Computed values

DFT-PBEsol run on polar orthorhombic ZrO2 (space group Pca2_1) with 3.12% of the cations replaced by Ta and 1.56% of the anions replaced by N, stress-free, one quasi-random Zr31TaO63N cell, uniform polarization reversal through the tetragonal structure (remark: the same calculation in r2SCAN+rVV10 missed its lab check; real films switch at far lower fields) finished: intrinsic coercive field from the path's steepest slope (forward) = 10.8 MV/cm, intrinsic coercive field from the path's steepest slope (backward) = 11.3 MV/cm
DFT (LDA) run on Ti-alloyed polar Pca2₁ HfO2 with Ti on 6.25% of cation sites, (111) film at -1% biaxial strain, one quasi-random Hf30Ti2O64 cell, uniform polarization reversal through the tetragonal structure (remark: the same calculation in r2SCAN+rVV10 missed its lab check; the tetragonal structure is distorted; real films switch at far lower fields) finished: intrinsic coercive field from the path's steepest slope (forward) = 18.6 MV/cm, intrinsic coercive field from the path's steepest slope (backward) = 17.0 MV/cm
r2SCAN+rVV10 run on Hf0.75Zr0.25O2, polar orthorhombic Pca21 structure, O sublattice 4.69% vacant with no charge compensation, stress-free, one quasi-random Hf24Zr8O61 cell, uniform polarization reversal with oxygen crossing the cation planes, through Pbcm (remark: this method missed its lab check; real films switch at far lower fields) finished: intrinsic coercive field from the path's steepest slope (forward) = 14.8 MV/cm, intrinsic coercive field from the path's steepest slope (backward) = 13.7 MV/cm
DFT-PBEsol run on Al,Gd-codoped polar orthorhombic (Pca2_1) ZrO2 with Al on 3.12% and Gd on 3.12% of the cation sites and compensating vacancies on 1.56% of the O sites, stress-free, one quasi-random Zr30AlGdO63 cell, uniform polarization reversal with oxygen crossing the cation planes, through Pbcm (remark: the same calculation in r2SCAN+rVV10 missed its lab check; real films switch at far lower fields) finished: intrinsic coercive field from the path's steepest slope (forward) = 12.7 MV/cm, intrinsic coercive field from the path's steepest slope (backward) = 12.5 MV/cm
DFT (r2SCAN) run on polar Pca2₁ ZrO2 with cation-site fractions of 3.12% La and 3.12% Ta, stress-free, one quasi-random Zr30LaTaO64 cell, uniform polarization reversal with oxygen crossing the cation planes, through Pbcm (remark: the same calculation in r2SCAN+rVV10 missed its lab check; real films switch at far lower fields) finished: intrinsic coercive field from the path's steepest slope (forward) = 14.6 MV/cm, intrinsic coercive field from the path's steepest slope (backward) = 14.9 MV/cm
r2SCAN+rVV10 run on polar orthorhombic (Pca21) HfO2 with Gd on 12.5% of the cation sites and compensating vacancies on 3.12% of the O sites, stress-free, one quasi-random Hf28Gd4O62 cell, uniform polarization reversal through the tetragonal structure (remark: this method missed its lab check; real films switch at far lower fields) finished: intrinsic coercive field from the path's steepest slope (forward) = 9.8 MV/cm, intrinsic coercive field from the path's steepest slope (backward) = 2.1 MV/cm
DFT (LDA) run on polar orthorhombic (Pca21) Hf0.5Zr0.5O2 with Y on 6.25% of the cation sites and compensating vacancies on 1.56% of the O sites, (001) film at +1% biaxial strain, one quasi-random Hf15Zr15Y2O63 cell, uniform polarization reversal with the polar and spacer layers swapping roles (remark: the same calculation in r2SCAN+rVV10 missed its lab check; real films switch at far lower fields) finished: intrinsic coercive field from the path's steepest slope (forward) = 16.5 MV/cm, intrinsic coercive field from the path's steepest slope (backward) = 21.0 MV/cm
DFT (r2SCAN) run on polar Pca2₁ Hf0.5Zr0.5O2 with cation-site fractions of 12.5% Ga and 12.5% Ta, stress-free, one quasi-random Hf12Zr12Ga4Ta4O64 cell, uniform polarization reversal with the polar and spacer layers swapping roles (remark: the same calculation in r2SCAN+rVV10 missed its lab check; another path to the same state is lower; real films switch at far lower fields) finished: intrinsic coercive field from the path's steepest slope (forward) = 7.7 MV/cm, intrinsic coercive field from the path's steepest slope (backward) = 2.9 MV/cm
DFT-PBEsol run on polar orthorhombic (Pca21) Hf0.5Zr0.5O2 with In on 12.5% of the cation sites and compensating vacancies on 3.12% of the O sites, stress-free, one quasi-random Hf14Zr14In4O62 cell, uniform polarization reversal with the polar and spacer layers swapping roles (remark: the same calculation in r2SCAN+rVV10 missed its lab check; real films switch at far lower fields) finished: intrinsic coercive field from the path's steepest slope (forward) = 6.2 MV/cm, intrinsic coercive field from the path's steepest slope (backward) = 4.4 MV/cm
DFT (LDA) run on polar Pca2₁ Hf0.5Zr0.5O2 with cation-site fractions of 12.5% Lu and 12.5% Ta, stress-free, one quasi-random Hf12Zr12Lu4Ta4O64 cell, uniform polarization reversal through the tetragonal structure (remark: the same calculation in r2SCAN+rVV10 missed its lab check; real films switch at far lower fields) finished: intrinsic coercive field from the path's steepest slope (forward) = 13.5 MV/cm, intrinsic coercive field from the path's steepest slope (backward) = 13.8 MV/cm
DFT (LDA) run on polar orthorhombic (Pca21) Hf0.5Zr0.5O2 with Er on 6.25% of the cation sites and compensating vacancies on 1.56% of the O sites, stress-free, one quasi-random Hf15Zr15Er2O63 cell, uniform polarization reversal with the polar and spacer layers swapping roles (remark: the same calculation in r2SCAN+rVV10 missed its lab check; real films switch at far lower fields) finished: intrinsic coercive field from the path's steepest slope (forward) = 9.5 MV/cm, intrinsic coercive field from the path's steepest slope (backward) = 8.3 MV/cm
DFT (r2SCAN) run on polar Pca2₁ ZrO2 with cation-site fractions of 3.12% In and 3.12% Nb, stress-free, one quasi-random Zr30InNbO64 cell, uniform polarization reversal through the tetragonal structure (remark: the same calculation in r2SCAN+rVV10 missed its lab check; real films switch at far lower fields) finished: intrinsic coercive field from the path's steepest slope (forward) = 9.6 MV/cm, intrinsic coercive field from the path's steepest slope (backward) = 9.8 MV/cm
DFT (r2SCAN) run on polar orthorhombic (space group No. 29) ZrO2 with Sn on 3.12% of cation sites and uncompensated V_O on 1.56% of the O sublattice, stress-free, one quasi-random Zr31SnO63 cell, uniform polarization reversal with oxygen crossing the cation planes, through Pbcm (remark: the same calculation in r2SCAN+rVV10 missed its lab check; real films switch at far lower fields) finished: intrinsic coercive field from the path's steepest slope (forward) = 13.5 MV/cm, intrinsic coercive field from the path's steepest slope (backward) = 13.5 MV/cm
DFT (r2SCAN) run on polar Pca2₁ ZrO2 with cation-site fractions of 12.5% La and 12.5% Ta, stress-free, one quasi-random Zr24La4Ta4O64 cell, uniform polarization reversal through the tetragonal structure (remark: the same calculation in r2SCAN+rVV10 missed its lab check; the polar phase is strongly distorted; real films switch at far lower fields) finished: intrinsic coercive field from the path's steepest slope (forward) = 6.7 MV/cm, intrinsic coercive field from the path's steepest slope (backward) = 6.6 MV/cm
DFT (r2SCAN) run on polar orthorhombic ZrO2 (space group Pca2₁), (111) film at -1% biaxial strain, uniform polarization reversal with the polar and spacer layers swapping roles (remark: the same calculation in r2SCAN+rVV10 missed its lab check; real films switch at far lower fields) finished: intrinsic coercive field from the path's steepest slope (forward) = 9.6 MV/cm, intrinsic coercive field from the path's steepest slope (backward) = 9.6 MV/cm
DFT (r2SCAN) run on polar orthorhombic (Pca21) Hf0.5Zr0.5O2 with Cd on 6.25% of the cation sites and compensating vacancies on 3.12% of the O sites, stress-free, one quasi-random Hf15Zr15Cd2O62 cell, uniform polarization reversal with the polar and spacer layers swapping roles (remark: the same calculation in r2SCAN+rVV10 missed its lab check; real films switch at far lower fields) finished: intrinsic coercive field from the path's steepest slope (forward) = 10.4 MV/cm, intrinsic coercive field from the path's steepest slope (backward) = 5.6 MV/cm